With r²SCAN, we obtain for BaAl4O7 (C2/c) a highest lattice vibrational frequency of 1019 cm^-1, a highest LO phonon frequency at Γ of 1019 cm^-1, an average phonon frequency of 451 cm^-1, a θ_D (from mean phonon frequency) of 866 K, a widest gap in the phonon density of states of 0 cm^-1 and a zero-point vibrational energy (ZPVE) of 83.9 meV atom⁻¹.
With r²SCAN, we obtain for 4H-Ge (P63/mmc) a highest lattice vibrational frequency of 296 cm^-1, an average phonon frequency of 191 cm^-1, a θ_D (from mean phonon frequency) of 366 K, a widest gap in the phonon density of states of 0 cm^-1, a zero-point vibrational energy (ZPVE) of 35.4 meV atom⁻¹ and a specific heat at constant volume at 298 K of 0.317 J/(g K). When Ge (diamond type, Fd-3m) is measured, the Debye temperature is 360 K.
With r²SCAN, we obtain for Cr4O2SeS (Pm) a highest lattice vibrational frequency of 583 cm^-1 and a highest LO phonon frequency at Γ of 583 cm^-1.
Calculations on Cd2Sn2Sb3As (C2) with r2SCAN+rVV10 (remark: may be too low, without LO-TO splitting) yield a highest lattice vibrational frequency of 215 cm^-1.